Calculated properties

- Ag4CuAl3 (space group P2/m): DFT (LDA) N(E) within ~0.4 eV of EF 0.261 states/eV per atom
- Hf2TiPt9 (space group P4/mmm), neutral Hf vacancy, 48-atom cell: optPBE-vdW N(E) within ~0.4 eV of EF 0.392 states/eV per atom
- SnMoS2Se2 (space group P1), Cl dopant on a S site (site 1 of 4), substitution level 1/12: HISS N(E) within ~0.4 eV of EF 0.180 states/eV per atom
- NiAl2O4 (space group I41/amd): TM N(E) within ~0.4 eV of EF 0.385 states/eV per atom, degree of spin polarisation around EF -100 %, largest single-site spin moment (m_max) 1.632 μB
- BaZnGa (space group Pnma), neutral Ga-on-Zn antisite defect, supercell size: 24 atoms: GAM N(E) within ~0.4 eV of EF 0.632 states/eV per atom
- LaPdSn (space group Pnma): HISS N(E) within ~0.4 eV of EF 0.543 states/eV per atom
- Ru4Cu3O12 (space group Im-3): optPBE-vdW N(E) within ~0.4 eV of EF 0.722 states/eV per atom
- diamond cubic Sn: DFT (LDA) N(E) within ~0.4 eV of EF 0.061 states/eV per atom
- BaFeSi3 (space group I4mm), neutral Fe vacancy defect, supercell size: 25 atoms: HISS N(E) within ~0.4 eV of EF 0.273 states/eV per atom
- LaZn2GaGe (space group P4/nmm), neutral Ge-on-Ga antisite defect, supercell size: 40 atoms: DFT-r2SCAN N(E) within ~0.4 eV of EF 0.238 states/eV per atom
- Ca2AuCu (space group P4/mmm), Zn substituting for Cu, 1 in 8: DFT-HSE06 N(E) within ~0.4 eV of EF 0.575 states/eV per atom
- Pt6Pd2Cu (space group P-6m2), Ir dopant on a Pt site (next to 3 Pd and 9 Pt), with 4.17% iridium: DFT-PBEsol (remark: doubtful) N(E) within ~0.4 eV of EF 1.347 states/eV per atom
- HfSnPt2Se8 (space group P-1), Ta dopant on a Sn site, substitution level 1/4: DFT-HSE06 N(E) within ~0.4 eV of EF 0.123 states/eV per atom
- CaInB2O6 (space group R-3), Si dopant on a B site, substitution level 1/8: DFT-HSE06 (remark: doubtful: the cell isn't fully relaxed) N(E) within ~0.4 eV of EF 0.327 states/eV per atom
- Ba6IrPt2 (space group R-3), La dopant on a Ba site, substitution level 1/24: DFT-PBEsol N(E) within ~0.4 eV of EF 0.665 states/eV per atom
- YNb2Al4 (space group I4/mmm), neutral Y-on-Al antisite defect, supercell size: 28 atoms: OFR2 (remark: doubtful: the average over energy may be far from the value at the Fermi level itself, and can even change the other way) N(E) within ~0.4 eV of EF 0.591 states/eV per atom
- La2Ag3GaAl4 (space group P-4m2): DFT (LDA) N(E) within ~0.4 eV of EF 0.473 states/eV per atom
- Sc2C (space group P-3m1), Re dopant on a Sc site, substitution level 1/18: DFT-HSE06 N(E) within ~0.4 eV of EF 0.496 states/eV per atom
- Hf4Zr2C5 (space group R-3m), Sc dopant on a Hf site (site 1 of 2), substitution level 1/12: DFT-PBEsol N(E) within ~0.4 eV of EF 0.338 states/eV per atom
- SrLa2Ag2Al7 (space group C2/m), Cd dopant on an Ag site, substitution level 1/6: DFT-HSE06 N(E) within ~0.4 eV of EF 0.342 states/eV per atom
- Fe2GaAl (space group P4/mmm): DFT-r2SCAN N(E) within ~0.4 eV of EF 0.864 states/eV per atom, degree of spin polarisation around EF -47.93 %, largest single-site spin moment (m_max) 1.906 μB
- TaReSi (space group P31m), neutral Si vacancy defect (9-fold site), supercell size: 27 atoms: DFT-PBEsol N(E) within ~0.4 eV of EF 0.433 states/eV per atom
- ZrTi4NbN6 (space group P2/m), neutral Ti vacancy defect (site 2 of 2), supercell size: 24 atoms: MS1 N(E) within ~0.4 eV of EF 0.340 states/eV per atom
- AuBi2As (space group R3m), Sn dopant on a Bi site (site 1 of 2), with 12.5% tin: DFT-HSE06 N(E) within ~0.4 eV of EF 0.392 states/eV per atom